Calculated properties

When ilmenite-type MgGeO3 [R-3] is calculated with DFT-LDA, the hole eff. mass (directional harmonic avg.) is 2.016 m_0.
We ran DFT (r2SCAN) on orthorhombic MoO3 [Pna21] (remark: doubtful) and found that its hole eff. mass (directional harmonic avg.) is 3.436 m_0.